Simulation summary

formula; case; theory; remark; 298 K enthalpy referenced to the isolated reactants [kJ mol⁻¹]
reactant complex of the gas-phase protolysis Ni(dmap)2 + CH3OH → Ni(CH3O)(dmap) + Hdmap; "singlet; Hdmap: 1-dimethylamino-2-propanol, dmap: 1-dimethylamino-2-propoxide"; PBE0-D3(BJ)//ωB97X-D3(BJ); not checked against measurements; -45.2
product complex of the vapor-phase ligand redistribution MoBr4 + Al(CH3)3 → Mo(CH3)Br3 + Al(CH3)2Br; triplet; ωB97M-V//ωB97X-D3(BJ); not checked against measurements; -136.0
intermediate of the gas-phase ligand exchange Nb(N(CH3)2)5 + AlH(CH3)2 → NbH(N(CH3)2)4 + Al(N(CH3)2)(CH3)2; singlet, with both the old and the new bonds; r2SCAN-D4//ωB97X-D3(BJ); not checked against measurements; -141.9
complex formed between RhH(PF3)4 and CH3 prior to the gas-phase abstraction yielding Rh(PF3)4 and CH4; doublet; ωB97M-V//ωB97X-D3(BJ); not checked against measurements; -8.4
the reactant complex of the gas-phase abstraction Al(CH3)3 + CF3 → Al(CH2)(CH3)2 + CHF3; doublet; PW6B95-D3(BJ)//ωB97X-D3(BJ); not checked against measurements; -13.3
reactant complex of the gas-phase ligand exchange SiH2Cl2 + Si(CH3)3(N(CH3)2) → SiHCl2N(CH3)2 + SiH(CH3)3; singlet; PW6B95-D3(BJ)//ωB97X-D3(BJ); not checked against measurements; -23.2
the reactant complex of the gas-phase protolysis HfI4 + CH3C(O)OH → Hf(CH3C(O)O)I3 + HI; singlet; PW6B95-D3(BJ)//ωB97X-D3(BJ); not checked against measurements; -78.1
reactant complex of the gas-phase abstraction Cu(Me-amd) + O → Cu(CH3NC(CH3)NCH2) + OH; "triplet; Me-amd: N,N'-dimethylacetamidinate"; r2SCAN-D4//ωB97X-D3(BJ); not checked against measurements; -326.5